When an O atom (bonded to 3 Ga; 2.81 Å from the defect) at an O vacancy (charge 0; the missing O was bonded to 3 Ga; nearest metals Ga at 1.4 Å, Ga at 1.5 Å, Ga at 2.3 Å, Ga at 3.2 Å and Ga at 3.6 Å) in amorphous-phase Ga₂O₃ is calculated with r²SCAN (remark: such values missed their lab check; a learned potential made the glass), the quadrupole coupling C_Q of ¹⁷O is 5.49 MHz and the field-gradient asymmetry η is 0.27. We ran optB88-vdW on rev-vdW-DF2 geometries on an ordered monolayer of the alcohol C8H18O (R-OH → RO* + ½ H2, R = octyl) on bare Cu(111) (5.21 molecules per nm², 2 per cell) (remark: this kind of calculation missed its lab check; such changes were mostly too negative; noisy by about 0.05 eV) and found that its change in work function on coating is -1.44 eV. We ran rev-vdW-DF2 on adsorbed CH₃NHCHCH on Co/Si-terminated CoSi(100) and found that its net Bader charge on the adsorbate is -0.65 e, its work function change on adsorption (one adsorbate per 1.17 nm²) is -0.63 eV and its highest harmonic wavenumber of the adsorbate is 3447 cm-1. When an O atom (bonded to 1 In, 1 Ga and 1 Zn at 1.87 to 2.01 Å) in low-density amorphous InGaZnO₄ (5.53 g/cm³) (quenched sample no. 4, free of defects) is calculated with LAK on r2SCAN geometries (remark: such values missed their lab check; a learned potential made the glass), the quadrupole coupling C_Q of ¹⁷O is 5.19 MHz. When intergranular diffusion of H along the Σ5 (310)[001] symmetrical tilt boundary in fcc Rh is calculated with PBEsol (remark: the same calculation in r2SCAN missed its lab check), the migration barrier of the interstitial H (along [001]) is 0.18 eV and the migration barrier of the interstitial H (along [1-30]) is 0.11 eV. When an H atom (neighbours In at 1.69 Å (which has 4 O), Ga at 2.15 Å (4 O), In at 2.20 Å (4 O); nearest O at 2.37 and 2.48 Å; H at 2.20 Å) at an O vacancy holding two H (charge 0; as two H on metals; the missing O was bonded to 2 In and 1 Ga; nearest metals In at 1.8 Å, Ga at 1.8 Å, In at 2.3 Å, Ga at 3.1 Å and Ga at 3.2 Å) in amorphous In-Ga-Zn oxide (In:Ga:Zn = 1:3:2) is calculated with r²SCAN (remark: such values missed their lab check, which had only other elements; a learned potential made the glass), the quadrupole coupling C_Q of ²H is 0.076 MHz and the field-gradient asymmetry η is 0.13. When an isolated neutral Cl–Ta atom pair (pair energy minus the sum of the isolated-atom energies, lowest state found) is calculated with scalar-relativistic ωB97M-V (remark: not checked against measurements), the interaction energy (0.3 Å apart) is 7248.8 eV, the interaction energy (0.35 Å apart) is 4841.4 eV, the interaction energy (0.4 Å apart) is 3350.7 eV, the interaction energy (0.45 Å apart) is 2359.0 eV, the interaction energy (0.5 Å apart) is 1688.0 eV and the interaction energy (0.6 Å apart) is 922.5 eV. When Zn on In's site with added H near the interface of amorphous Al2O3 on bixbyite In2O3(001) (3.9 Å into the bixbyite In2O3 from interface 1) is calculated with r²SCAN (remark: one site in one model; not checked against measurements), the binding energy (positive if bound) relative to interstitial H 7.3 Å into the bixbyite In2O3 (Fermi level at the VBM of bixbyite In2O3) is 0.50 eV, the binding energy (positive if bound) relative to interstitial H 7.3 Å into the bixbyite In2O3 (Fermi level at mid-gap of bixbyite In2O3) is 0.75 eV and the binding energy (positive if bound) relative to interstitial H 7.3 Å into the bixbyite In2O3 (Fermi level at the CBM of bixbyite In2O3) is 0.75 eV. When O-doped wurtzite AlN with O on 6.25% of anion sites and charge-compensating vacancies on 2.08% of cation sites ((0001) film at -3% biaxial strain, Al47N45O3 cell, single domain) is calculated with LDA (remark: not checked against measurements), the piezoelectric constant e33 is 1.11 C/m², the piezoelectric constant e31 is -0.85 C/m², the piezoelectric constant e15 is -0.58 C/m² and the piezoelectric constant e31,f of a clamped film is -1.13 C/m². We ran optB88-vdW//rev-vdW-DF2 on the reaction Co(iPr-amd)2(g) + AlH(CH3)2(g) → CoAl(s) + 2 CH3CN(g) + 5 C2H4(g) + 2 HCN(g) + 5/2 H2(g) + 2 CH4(g) (iPr-amd: N,N'-diisopropylacetamidinate) (remark: this method missed its lab check, putting depositions too far uphill) and found that its electronic reaction energy is 6.65 eV, its reaction free energy with each gas at 1 bar (200 °C) is -2.70 eV, its reaction free energy with each gas at 1 bar (300 °C) is -4.39 eV and its reaction free energy with each gas at 1 bar (400 °C) is -6.07 eV. When the reaction MoO2Cl2 → MoO2Cl* + Cl* (dissociative adsorption) on bare Si(100), with buckled dimers (p(2×2)) (1.18 nm² cell) is calculated with RPBE//r2SCAN+rVV10 (remark: not checked against measurements), the reaction energy (from the separated reactants to the product) is -2.14 eV. When an In atom (bonded to 5 O at 2.05 to 2.29 Å) in In-Ga-Zn oxide (amorphous, 10:1:1 metal atomic ratio) (quenched sample no. 3, free of defects) is calculated with HSE06 on r2SCAN geometries (remark: such values missed their lab check, which had only other elements; a learned potential made the glass; the sign means little, as η is near 1), the quadrupole coupling C_Q of ¹¹⁵In is -285 MHz.